compound, system, functional, remark, result
methyl-terminated OSG (SiCOH) with Me/Si = 1.0 (Si22C22O33H66 cell), "reaction Si-CH3 + H2S → Si-SH + CH4 of one molecule with one Si-CH3 bond, representative Si–C bond (1.84 Å), attacked Si bonded to O at 1.62, 1.63 and 1.63 Å and to C at 1.84 Å, leaving C with 3 H and 1 Si at 111°, 111° and 111° to the bond", r2SCAN+rVV10, this method missed its lab check on reaction energies; the glass is a bond-switching model, change in Gibbs free energy for reaction plus byproduct release to the gas at 1 bar per gaseous species and 25 °C -0.54 eV; change in Gibbs free energy for reaction plus byproduct release to the gas at 1 bar per gaseous species and 400 °C -0.48 eV; change in Gibbs free energy for reaction plus byproduct release to the gas at 1 bar per gaseous species and 900 °C -0.39 eV
amorphous Al2O3 with 7.2 OH per nm², "surface O atom (bonded to 3 Al; accepting an H bond from O; 2.9 Å below the adsorbate-free surface's top heavy atom) beside intact adsorbed octafluorocyclobutane, coverage 0.90 per nm²", r2SCAN+rVV10, "one small patch, and a learned potential made the glass; the surface is metastable, as it has a lower form; a bond of the surface opens", length of the shortest oxygen–aluminum bond 1.78 Å; d_max(O–Al) 1.98 Å; H···acceptor distance of the hydrogen bond accepted from O 1.57 Å
α-cristobalite SiO2(101) surface with 4.9 single silanol groups per nm², "band of the symmetric C-H stretch of CH2 bonded to C and Mo (one mode per cell) at the reacting site after the step O-MoCl4* + BEt3 → O-MoEtCl3* + BEt2Cl (earlier: MoCl5 binds at O-H and loses Cl as HCl), 1.6 nm² per periodic cell", PBEsol, not checked against measurements; the product may have lower forms, per-cell infrared absorption intensity for light polarized normal to the surface 2.7 km/mol
F occupying the oxygen site in underdense a-InGaZnO4 (ρ = 5.53 g cm⁻³), "O site originally coordinated by Ga (1.86 Å), Zn (1.96 Å) and In (2.11 Å)", HSE06, a learned potential made the glass; not checked against measurements; one site in one model, "Fermi level, counted upwards from the conduction band minimum, at which the ion takes two electrons and parts into a neutral O vacancy and a distant ion (charge +1) 0.38 eV"
otherwise clean Ge(111)-2×2 with adatoms, "reaction CH3* + H* → CH4(g) (recombinative desorption) at an adatom and the nearest rest atom (Ge-CH3 and Ge-H), in-plane supercell area 1.66 nm²", transition-state theory on RPBE//r2SCAN+rVV10, r2SCAN+rVV10 missed its lab check on barriers, log10 k (k in s⁻¹) at 300 °C -5.7; log10 k (k in s⁻¹) at 400 °C -2.9; log10 k (k in s⁻¹) at 500 °C -0.8
Rh(MeCp)(chd) adsorbed on Rh(111) precovered with 5.7 NH per nm², "1.57 nm² cell, chd: 1,3-cyclohexadiene", optB88-vdW//rev-vdW-DF2, the same calculation in rev-vdW-DF2 missed its lab check on clean surfaces, adsorption energy E_ads (negative = bound) -1.03 eV
amorphous Ta2O5 with 4.7 OH per nm², "Cl atom (bonded to Hf, and to Ta of the surface) of intact adsorbed HfCl4, coverage 0.79 per nm²", r2SCAN ΔSCF on r2SCAN+rVV10 geometries, "not checked against measurements; one small patch, and a learned potential made the glass; the surface is metastable, as it has a lower form", "Cl 2p3/2 XPS chemical shift referenced to the Cl atom bonded to Hf in the free HfCl4 molecule -2.81 eV; Cl 2p3/2 CLS in the initial-state approximation, relative to Cl bonded to Hf in isolated HfCl4 molecules -1.48 eV; final-state relaxation contribution to the Cl 2p3/2 chemical shift from chlorine bonded to hafnium in the free HfCl4 molecule -1.33 eV"
amorphous Ga-Zn oxide (Ga:Zn = 1:5), "O atom (bonded to 4 Zn; 2.69 Å from the defect) at interstitial H (charge -1; as a hydroxyl; nearest metals Zn at 2.4 Å, Zn at 2.6 Å, Zn at 2.7 Å, Zn at 2.7 Å and Zn at 2.7 Å)", r2SCAN, "such values missed their lab check; a learned potential made the glass; metals trap two of the electrons, and in HSE06 such forms are almost never as stable as charge +1; includes a lasting rearrangement of the glass", ¹⁷O quadrupolar coupling constant C_Q 3.37 MHz; asymmetry parameter η of the electric field gradient tensor 0.56
an extra Zn atom in amorphous Ru50Zr50, "relaxed from the largest voids, mean over sites", r2SCAN, a learned potential made the glass, Bader charge of Zn at its equilibrium site -0.50 e; volume assigned to zinc at rest by Bader partitioning of the charge density 16.1 Å3; magnetic moment of Zn at rest 0 Bohr magnetons; shortest interatomic distance from Zn after relaxation 2.52 Å
reaction Al(EtCp)(CH3)* → Al(EtCp)* + CH3* on Al/Ru-terminated RuAl(110), -, rev-vdW-DF2, "this method missed its lab check; an adsorbate's ring lies on the surface, and has nearly left its metal", activation energy (E_a) relative to the adsorbed reactant state 0.54 eV
amorphous In-Zn oxide (In:Zn = 1:3), "O atom (bonded to 4 Zn; 3.87 Å from the defect) at an O vacancy (charge 0; the missing O was bonded to 1 In and 3 Zn; nearest metals In at 1.7 Å, Zn at 1.8 Å, Zn at 2.1 Å, Zn at 2.5 Å and In at 3.3 Å)", r2SCAN, such values missed their lab check; a learned potential made the glass; it may ionize in a larger cell, ¹⁷O quadrupolar coupling constant C_Q 3.74 MHz; asymmetry parameter η of the electric field gradient tensor 0.26
protolytic elimination of HCl from WH2(O)Cl2 + H2 to form WH3(O)Cl in the gas phase, -, transition-state theory with Eckart tunneling on PW6B95-D3(BJ)//ωB97X-D3(BJ) (ωB97X-V for some structures), the same calculation in ωB97M-V missed its lab check on rates, log10(k_∞/cm³ molecule⁻¹ s⁻¹) at 100 °C -27.9; log10(k_∞/cm³ molecule⁻¹ s⁻¹) at 200 °C -24.6; log10(k_∞/cm³ molecule⁻¹ s⁻¹) at 300 °C -22.4; log10(k_∞/cm³ molecule⁻¹ s⁻¹) at 400 °C -20.8
water attack on cluster-modeled SiO2 (Si(OH)F2-OSiH3) with Si-O bond rupture in aqueous solution, "no extra explicit H2O, [etchant] = 1 M, associative mechanism", PBE0-D3(BJ)/SMD//B3LYP-D4, this method missed its lab check, "ΔG_RC relative to isolated reactants (T = 25 °C) -1.5 kJ/mol; ΔG of TS1 for Si-O bond formation at 25 °C with respect to the separate reactants 34.6 kJ/mol; Gibbs free energy change for forming the intermediate adduct from the separated reactants at 25 °C 32.9 kJ/mol; ΔG(separated reactants → TS2) for Si–O bond cleavage with transfer of hydrogen at 25 °C 116.5 kJ/mol; G_rel of the product complex (25 °C, reference: infinitely separated reactants) 18.7 kJ/mol"
amorphous Si:H at 10 at.% H concentration (cell composition H12Si108), "one Xe atom, diffusion bottleneck in a single cell, its center 1.38 Å from the closest atom of the guest-free glass, closest contact d(Xe–Si) = 2.67 Å", r2SCAN+rVV10, not checked against measurements; a learned potential made the glass; bonds of the glass change; what the saddle joins is unconfirmed; the barrier is only a lower bound for its path; another electronic state may be lower; a lower path may be missing, "permeation activation energy E_P (maximum along the most favorable pathway through the glass, measured from the free gas) 6.34 eV; migration barrier from the lowest-energy site to the highest saddle point on the most favorable path through the glass 5.92 eV; ΔZPE (permeation barrier) 0.01 eV"
gaseous SbMe2(NHMe), name: dimethyl(methylamido)antimony, binary-encounter-Bethe (BEB) theory on G0W0 levels//ωB97X-D3(BJ), this method missed its lab check, maximum total ionisation cross section by electron impact 17.4 Å²
A-type La2O3, "Y-O pair (Y_La–O_i), most stable configuration of each charge state", DD-r2SCAN, not checked against measurements, "lowest principal value of the force dipole tensor at defect charge q = +2, Fermi level at the top of the valence band (positive when it dilates the crystal) 10.7 eV; middle eigenvalue of the elastic dipole tensor, charge state +2, E_F at the valence band maximum (positive for lattice expansion) 11.0 eV; P_1 in the +2 charge state for E_F = E_v (elastic dipole principal values ordered P_1 ≥ P_2 ≥ P_3, positive for dilatation of the crystal) 13.4 eV"